Computed values

Q: What does r2SCAN give for the TiRb2Br4I2 (110) surface (C2/m, no. 12) (12.4 Å slab)?
A: The electron affinity (EA) is 4.63 eV.

Q: What does optB88-vdW give for the HgCd4SeTe4 (010) surface (Imm2, no. 44) (11.4 Å slab)?
A: The electron affinity (EA) is 4.52 eV.

Task: estimate the HISS result for the (001) face of TlAt (thallium(I) astatide) (Fm-3m, no. 225) (3.5 Å slab).
Answer: electron affinity (EA) 2.68 eV

Q: What does r2SCAN+rVV10 give for the VMnCsCl6 (11-20) surface (P312, no. 149) (6.3 Å slab)?
A: The electron affinity (EA) is 5.01 eV.

Task: estimate the HSE06 result for the InCaClBr2 (110) surface (Cmcm, no. 63) (12.2 Å slab).
Answer: electron affinity (EA) 2.63 eV

Q: What does r2SCAN+SOC give for the fluorite ceric oxide (111) surface (15.6 Å slab)?
A: The electron affinity (EA) is 4.49 eV.
When CeO2 (Fm-3m) is measured, the electron affinity is 4 eV (from conduction band minimum versus vacuum).

Task: estimate the LDA result for the (001) surface of In2HfCl2Br4 (C2/m) (11.9 Å film).
Answer: electron affinity (EA) 3.98 eV

Task: estimate the HSEsol result for the HgCdSSe (11-20) surface (P3m1, no. 156) (4.2 Å slab).
Answer: electron affinity (EA) 3.66 eV

Task: estimate the rev-vdW-DF2 result for the AlGaSb2 (110) surface (Pca21, no. 29) (10.6 Å slab).
Answer: electron affinity (EA) 4.29 eV

Q: What does r2SCAN give for the NbTaSnO6 (010) surface (Cm, no. 8) (7.7 Å slab)?
A: The electron affinity (EA) is 3.47 eV.

Task: estimate the HSE06 result for the InSnAgSe3 (010) surface (Cmcm, no. 63) (13.4 Å slab).
Answer: electron affinity (EA) 3.58 eV

Task: estimate the HSE06 result for the NaCs3Te4 (010) surface (Immm, no. 71) (6.5 Å slab).
Answer: electron affinity (EA) 1.55 eV